First-principles data

With DFT (PBEsol), we obtain for the neutral Sn vacancy in Pd$_{13}$Sn$_2$ [P-1] (30-atom supercell, Pd-rich conditions) an E$_f$ of 1.7 eV. With hybrid DFT (HSE06), we obtain for a neutral interstitial H atom in ZrRhAs [P31m] (pure-element reservoirs, 27-atom supercell) (remark: doubtful: it includes the strain energy of another functional's geometry) an E$_f$ of 0.5 eV. Calculations on the neutral P vacancy (next to 4 Co and 2 Ni) in Co$_3$NiP$_4$ [Pm] (pure-element reservoirs, 32-atom supercell) with SevenNet-0 (machine-learned potential) yield an E$_f$ of 1.6 eV. Calculations on a neutral As vacancy (site 1 of 7) in In4GaAl2As7 [Cm] (42-atom cell, from the pure elements) with hybrid DFT (HSE06) (remark: doubtful: it includes the strain energy of another functional's geometry) yield an E$_f$ of 3.6 eV. Calculations on the neutral Y self-interstitial in Y$_8$CoIn$_3$ [P6$_3$mc] (pure-element reservoirs, 24-atom supercell) with BEEF-vdW (remark: doubtful: it includes the strain energy of another functional's geometry) yield an E$_f$ of 3.3 eV. With hybrid DFT (HSE06), we obtain for the neutral Ge vacancy (next to 1 S and 5 Te) in Ge6SSeTe4 [P1, no. 1] (24-atom cell, chemical potentials of the pure elements) (remark: doubtful: it includes the strain energy of another functional's geometry) an E$_f$ of 0.7 eV. With r2SCAN+D3(BJ), we obtain for a neutral O vacancy (site 1 of 3) in SnAl2O4 [Ama2] (42-atom cell, from the pure elements) an E$_f$ of 6.2 eV. With DFT (r2SCAN), we obtain for a neutral Ta vacancy (site 4 of 5) in Zr3Ta5C8 [Cm] (48-atom cell, from the pure elements) an E$_f$ of 5.8 eV.